Simulation summary

We ran PBEsol on TiRuBi2O8 (space group Amm2) (remark: doubtful: the cell and its end members may not have kept one structure) and found that its mixing enthalpy with respect to Cmcm RuBiO₄ and Cmcm TiBiO₄ is -44.13 meV/atom.